Computed values

a collision-limit estimate on PBE0-D3(BJ) with Lindemann falloff gives the gas-phase reaction Al(N(CH3)2)2Cp → Al(N(CH3)2)2 + Cp (remark: not checked against measurements) a log10 of the upper limit to the rate constant in s⁻¹ at 300 °C in 100 Pa of N2 of -8.1.
a collision-limit estimate on CCSD(T)//PBE0-D3(BJ) with Lindemann falloff gives the gas-phase reaction Al(CH3CH(CH2)CH3)Br2 → Al(CH3CHCH2)Br2 + CH3 (remark: not checked against measurements) a log10 of the upper limit to the rate constant in s⁻¹ at 300 °C in 100 Pa of N2 of -11.0.
a collision-limit estimate on CCSD(T)//PBE0-D3(BJ) with Lindemann falloff predicts that the gas-phase reaction MoCl4 → MoCl3 + Cl (remark: not checked against measurements) has a log10 of the upper limit to the rate constant in s⁻¹ at 300 °C in 100 Pa of N2 of -13.0.
a collision-limit estimate on CCSD(T)//PBE0-D3(BJ) with Lindemann falloff predicts that the gas-phase reaction cyclo[C(CH(CH3)2)CH2CH2C(CH3)CHCH] → cyclo[C(CH3)CH2CH2C(CHCH3)CHCH] + CH3 (remark: not checked against measurements) has a log10 of the upper limit to the rate constant in s⁻¹ at 300 °C in 100 Pa of N2 of -6.4.
a collision-limit estimate on PBE0-D3(BJ) with Lindemann falloff gives the gas-phase reaction CF3CHCHC(CF3)O → CF3CHCHCO + CF3 (remark: not checked against measurements) a log10 of the upper limit to the rate constant in s⁻¹ at 300 °C in 100 Pa of N2 of -7.1.
a collision-limit estimate on ωB97M(2)//PBE0-D3(BJ) with Lindemann falloff predicts that the gas-phase reaction Si(CH3)3(N(C(CH3)(NCH(CH3)2))(CH(CH3)2)) → Si(CH3)3(N(C(CH3)(N))(CH(CH3)2)) + CH3CHCH3 (remark: not checked against measurements) has a log10 of the upper limit to the rate constant in s⁻¹ at 300 °C in 100 Pa of N2 of -8.5.
a collision-limit estimate on PBE0-D3(BJ) with Lindemann falloff gives the gas-phase reaction Rh(acac)3 → Rh(acac)2 + acac (acac: acetylacetonate) (remark: not checked against measurements) a log10 of the upper limit to the rate constant in s⁻¹ at 300 °C in 100 Pa of N2 of -2.9.
a collision-limit estimate on CCSD(T)//PBE0-D3(BJ) with Lindemann falloff gives the gas-phase reaction SiCl3N(CH3)2 → SiCl3N(CH2)(CH3) + H (remark: not checked against measurements) a log10 of the upper limit to the rate constant in s⁻¹ at 300 °C in 100 Pa of N2 of -18.1.
a collision-limit estimate on ωB97M(2)//PBE0-D3(BJ) with Lindemann falloff predicts that the gas-phase reaction CHCF → CCF + H (remark: not checked against measurements) has a log10 of the upper limit to the rate constant in s⁻¹ at 300 °C in 100 Pa of N2 of -37.6.
transition-state theory on ωB97M(2)//ωB97M-V with Lindemann falloff predicts that the gas-phase reaction Ni(EtCp)2 → NiH(EtCp) + cyclo[C(CHCH3)CHCHCHCH] (remark: the same calculation in ωB97M-V missed its lab check on main-group rates; the saddle lies below the separated products; a bond opens before this saddle, over an unknown barrier) has a log10 of the upper limit to the rate constant in s⁻¹ at 300 °C in 100 Pa of N2 of -7.9.
a collision-limit estimate on PBE0-D3(BJ) with Lindemann falloff gives the gas-phase reaction ScCp2Cl → ScCp2 + Cl (remark: not checked against measurements) a log10 of the upper limit to the rate constant in s⁻¹ at 300 °C in 100 Pa of N2 of -26.2.
a collision-limit estimate on ωB97M(2)//PBE0-D3(BJ) with Lindemann falloff predicts that the gas-phase reaction NHNH → NHN + H (remark: not checked against measurements) has a log10 of the upper limit to the rate constant in s⁻¹ at 300 °C in 100 Pa of N2 of -13.4.
transition-state theory on ωB97M-V//PBE0-D3(BJ) with Lindemann falloff gives the gas-phase reaction Ni(Me-amd)2 → Ni(Me-amd)(CH3) + CH3NCNCH3 (Me-amd: N,N'-dimethylacetamidinate) (remark: this method missed its lab check on main-group rates; the saddle lies below the separated products; unsure, as CCSD(T) disagrees; a ground state's spin is unsure; a bond opens before this saddle, over an unknown barrier; the products need a change of spin) a log10 of the upper limit to the rate constant in s⁻¹ at 300 °C in 100 Pa of N2 of -7.0.
a collision-limit estimate on ωB97M(2)//PBE0-D3(BJ) with Lindemann falloff gives the gas-phase reaction Zr(N(CH3)2)4 → Zr(N(CH3)2)3 + N(CH3)2 (remark: not checked against measurements) a log10 of the upper limit to the rate constant in s⁻¹ at 300 °C in 100 Pa of N2 of -14.9.
a collision-limit estimate on ωB97M-V//PBE0-D3(BJ) with Lindemann falloff predicts that the gas-phase reaction MoF4 → MoF3 + F (remark: not checked against measurements) has a log10 of the upper limit to the rate constant in s⁻¹ at 300 °C in 100 Pa of N2 of -23.2.
a collision-limit estimate on ωB97M(2)//PBE0-D3(BJ) with Lindemann falloff gives the gas-phase reaction iPr-dad → CH3CH(CH3)NCHCHNCHCH3 + CH3 (iPr-dad: 1,4-diisopropyl-1,4-diazabutadiene) (remark: not checked against measurements) a log10 of the upper limit to the rate constant in s⁻¹ at 300 °C in 100 Pa of N2 of -8.1.
a collision-limit estimate on CCSD(T)//PBE0-D3(BJ) with Lindemann falloff gives the gas-phase reaction WOF → WF + O (remark: not checked against measurements) a log10 of the upper limit to the rate constant in s⁻¹ at 300 °C in 100 Pa of N2 of -58.2.
transition-state theory on PBE0-D3(BJ) with Lindemann falloff gives the gas-phase reaction Al(iPr-amd)Cl2 → AlHCl2 + CH3CH(CH3)NC(CH3)NC(CH3)CH3 (iPr-amd: N,N'-diisopropylacetamidinate) (remark: the same calculation in ωB97M-V missed its lab check on main-group rates; the saddle lies below the separated products; a bond opens before this saddle, over an unknown barrier) a log10 of the upper limit to the rate constant in s⁻¹ at 300 °C in 100 Pa of N2 of -9.0.
a collision-limit estimate on PBE0-D3(BJ) with Lindemann falloff predicts that the gas-phase reaction Al(EtCp)Cl2 → Al(EtCp)Cl + Cl (remark: not checked against measurements) has a log10 of the upper limit to the rate constant in s⁻¹ at 300 °C in 100 Pa of N2 of -25.2.
a collision-limit estimate on CCSD(T)//PBE0-D3(BJ) with Lindemann falloff gives the gas-phase reaction Al(C2H5)2(EtCp) → Al(C2H5)(EtCp) + C2H5 (remark: not checked against measurements) a log10 of the upper limit to the rate constant in s⁻¹ at 300 °C in 100 Pa of N2 of -7.0.
a collision-limit estimate on ωB97M(2)//PBE0-D3(BJ) with Lindemann falloff gives the gas-phase reaction NbCl5 → NbCl4 + Cl (remark: not checked against measurements) a log10 of the upper limit to the rate constant in s⁻¹ at 300 °C in 100 Pa of N2 of -8.3.
transition-state theory on ωB97M-V//PBE0-D3(BJ) with Lindemann falloff gives the gas-phase reaction Al(iPr-amd)I2 → Al(CH3)I2 + CH3CH(CH3)NC(CH3)NCHCH3 (iPr-amd: N,N'-diisopropylacetamidinate) (remark: this method missed its lab check on main-group rates; the saddle lies below the separated products; a bond opens before this saddle, over an unknown barrier) a log10 of the upper limit to the rate constant in s⁻¹ at 300 °C in 100 Pa of N2 of -11.6.
a collision-limit estimate on r2SCAN-D4//PBE0-D3(BJ) with Lindemann falloff predicts that the gas-phase reaction IrCp(CO)2 → IrCp(CO) + CO (remark: not checked against measurements; a ground state's spin is unsure; the products need a change of spin) has a log10 of the upper limit to the rate constant in s⁻¹ at 300 °C in 100 Pa of N2 of -8.6.
a collision-limit estimate on ωB97M-V//PBE0-D3(BJ) with Lindemann falloff gives the gas-phase reaction RhCl(CO)2 → RhCl(CO) + CO (remark: not checked against measurements; unsure, as CCSD(T) disagrees; spin-orbit coupling is treated only roughly; the products need a change of spin) a log10 of the upper limit to the rate constant in s⁻¹ at 300 °C in 100 Pa of N2 of -0.7.